DFT results

[HSE06 + one-dimensional multiphonon theory] c-silicon, vacancy next to a substitutional boron dopant (VSi–BSi), net spin moment: 1 μB for charge 0, 2 μB for charge -1 (remark: the spin is unsure; the carrier changes its orbital on the way; from an extrapolated curve; such values missed their lab check badly, and real capture can be far faster): direct multiphonon-emission cross section for conduction-band electron capture at room temperature, q = 0 = 1.2e-15 cm², direct multiphonon-emission cross section for conduction-band electron capture at 150 K, q = 0 = 1.3e-15 cm², direct multiphonon-emission cross section for conduction-band electron capture at 450 K, q = 0 = 1e-15 cm², direct multiphonon electron capture coefficient at room temperature for the defect in charge state 0 = 2.6e-08 cm³/s, Ea of the electron capture cross section around 300 K, defect initially in charge state 0 = -0.01 eV
[HSE06 on r2SCAN geometries] amorphous mixed oxide of indium, gallium and zinc in the atomic proportions 4:1:1, In atom (bonded to 6 O; 3.02 Å from the defect) at interstitial H (charge -1; as H on metal; nearest metals Zn at 1.7 Å, In at 2.3 Å, In at 2.4 Å, In at 2.5 Å and In at 3.0 Å) (remark: such values missed their lab check, which had only other elements; a learned potential made the glass; usually not the lowest form at this charge; includes a lasting rearrangement of the glass; the sign means little, as η is near 1): quadrupole coupling constant C_Q of ¹¹⁵In = -121 MHz
[RPBE] Mo vacancy on Al/Mo-terminated A15 Mo3Al(100), most stable termination, unreconstructed (remark: the same calculation in r2SCAN missed its lab check on pure metals' adatoms; a lower path may exist; this ideal face wouldn't be stable in equilibrium): migration energy along the faster of two perpendicular surface directions = 1.41 eV, activation energy of diffusion, formation plus migration (along the faster of two perpendicular surface axes, stoichiometric crystal at 300 °C) = 2.36 eV, energy barrier to surface migration in the slower of two mutually perpendicular directions = 2.71 eV, activation energy of diffusion, formation plus migration (along the slower of two perpendicular surface axes, stoichiometric crystal at 300 °C) = 3.66 eV
[LDA on r2SCAN+rVV10 geometries] Al(111)/wz-Al0.67Sc0.33N(0001)/Al(111) heterostructure under short-circuit conditions, 8 cation planes thick, ordered alloy with zigzag chains of the rarer cation, fcc Al strained to fit the film, abrupt single-domain model, with 1/3 N removed for each outermost cation at its top interface, at the bottom electrode (remark: the same calculation in r2SCAN+rVV10 missed its lab check; an electrode reconstructed; a band edge may be pinned at the Fermi level; includes any change in the interface's bonding): change in electron Schottky barrier height on polarization reversal (P away from minus toward the electrode) = -0.20 eV
[optB88-vdW//rev-vdW-DF2] Al(CH3)3* + MoO2Cl2* → Al(CH3)3Cl* + MoO2Cl* on Mo(110) (remark: this method puts whole depositions too far uphill; a pose with a barely broken bond is lower): ΔEr (each adsorbed species calculated separately) = 0.63 eV
[r2SCAN+rVV10 with HSE06 band edges + a hydrogenic model with r2SCAN's band mass] ordered In0.75Al0.25As [P-43m, no. 215], sulfur replacing arsenic (SAs), atomically ordered alloy (remark: spin-orbit coupling matters here, and is left out; this method missed its lab check): (+/0) charge transition level above the VBM = 1.03 eV, (+/0) charge transition level below the CBM = 0.01 eV
[ωB97M-V/SMD//B3LYP-D4] aqueous reaction of the H2F3⁻ ion with B(OH)2-OSi(OH)3 (a model cluster for borosilicate glass) that breaks the B–O bond, 3 additional explicit water molecules, 1 M etchant, associative mechanism (remark: this method missed its lab check): electronic energy of the pre-reaction complex with respect to the separated reactants = -61.6 kJ mol⁻¹, electronic energy ΔE of transition state 1 (hydrogen transfer and B–F bond formation) referenced to the free reactants = -38.2 kJ mol⁻¹, relative electronic energy of the first intermediate (adduct, separated reactants = 0) = -74.6 kJ mol⁻¹, Eel(TS2, H transfer) − Eel(separated reactants) = -55.7 kJ mol⁻¹, electronic energy ΔE of intermediate 2 (adduct) referenced to the free reactants = -59.4 kJ mol⁻¹, TS3 electronic energy (B-O bond breaks, vs. free reactants) = -55.2 kJ mol⁻¹
[r2SCAN-D4/SMD//B3LYP-D4] aqueous-phase scission of the germanium–silicon bond in Ge(GeH3)2(OH)-SiH3 (a molecular model for SiGe) by HF, 3 extra explicit H2O, [etchant] = 1 M, direct route, no adduct (remark: this method missed its lab check; ωB97M-V's barriers for Ge and SiGe are far above those from measured etch rates): largest free energy barrier at 25 °C measured from the reactants or any preceding minimum = 146.6 kJ mol⁻¹, decadic logarithm of the Eyring–Polanyi rate per bond in s⁻¹ at 25 °C with etchant at 1 mol dm⁻³ = -12.9
[B2GP-PLYP-D3(BJ)//ωB97X-D3(BJ)] gas-phase dissociative ionization e⁻ + ZnMe2(SMe2) → ZnMe(SMe2) + CH3⁺ + 2 e⁻ (remark: not checked against measurements): 0 K thermochemical threshold energy = 12.88 eV
[r2SCAN+rVV10 on rescaled r2SCAN geometries] Pt (platinum) [Fm-3m, no. 225], fluorine interstitial migration (remark: not checked against measurements; run without spin, though r2SCAN would give the crystal moments): classical energy barrier to three-dimensional migration (no ZPE) = 0.71 eV, energy barrier to diffusion in 3D with zero-point vibrational energy from r2SCAN = 0.70 eV
[r2SCAN+rVV10] amorphous SiO2 surface at a coverage of 4.1 OH per nm², surface O atom (bonded to Si; accepting an H bond from N, accepting an H bond from O; 0.4 Å below the adsorbate-free surface's top heavy atom) beside reacted HNMe2 (turned into C2H8N (with H from the slab, with no bond to the surface)), surface coverage 0.69 nm⁻² (remark: one small patch, and a learned potential made the glass; the surface is metastable, as it has a lower form; other products may be lower): bond distance R(O–Si) = 1.58 angstrom, H···acceptor distance of the hydrogen bond accepted from O = 1.67 angstrom, H···acceptor distance of the hydrogen bond accepted from N = 1.33 angstrom
[HSE06+D3(BJ)//r2SCAN+rVV10] adsorbed nickel cluster of 4 atoms on single-layer WS2, non-reacted adsorption configuration (remark: the same calculation in r2SCAN+rVV10 missed its lab check): energy of the heaped or upright form less the flat-lying form = -0.13 eV
[transition-state theory on r2SCAN+rVV10] unpassivated, adsorbate-free Ge(001) surface, 2×1, reaction Sb (second layer) + Ge (top layer) → Sb (top layer) + Ge (second layer) (direct exchange between the top two layers; the two bonded atoms swap places directly, with no adatom or vacancy to help), lateral cell area of 2.56 nm² (remark: not checked against measurements; a bare dimer is flat rather than buckled in some state; the reference surface relaxed to a lower form): log10[k(300 °C)/s⁻¹] = 2.5, log10[k(400 °C)/s⁻¹] = 4.1, log10[k(500 °C)/s⁻¹] = 5.3
[ωB97X-D3(BJ)] gaseous MoCp2(OH)2⁺, doublet, cation of: bis(cyclopentadienyl)dihydroxomolybdenum: angle subtended at Mo by two O atoms = 87 degrees
[transition-state theory on r2SCAN+rVV10] bare (0001) face of ruthenium, reaction HfCp(NMe2)3 → Hf(C5H5)(NMe2)2* + NMe2* (HfCp(NMe2)3 = (cyclopentadienyl)tris(dimethylamido)hafnium) at a full inhibitor layer of 1-hexyne (bound by BuCCH → C6H9* + ½ H2; 6.3 per nm²), 1.57 nm² surface unit cell, gas-phase pressure of 10 Pa (remark: not checked against measurements; a surface atom is drawn up, over an unknown barrier; from a constrained structure, not a true saddle; with estimated vibrations): log10 of the prefactor of the reaction from the adsorbed state in s⁻¹ at 250 °C = 8.4, log10 of the surface reaction rate constant relative to the adsorbed state, k in s⁻¹, T = 250 °C = -84.3
[r2SCAN + Boltzmann transport] flat, uncovered (111) face of RhAl in the CsCl structure, ending in a layer of Rh atoms, primitive surface unit cell (remark: this method missed its lab check on pure metals): diffuse scattering fraction 1 - p (0 for specular scattering) = 0.497, thickness-normalized surface resistivity contribution, Δρ·t per surface, thick film = 14.10 μΩ cm nm, degree of diffuse electron scattering 1 - p without relaxation (0 when purely specular) = 0.497, Δρ·d per surface, thick-film limit, p = 0 = 28.36 μΩ cm nm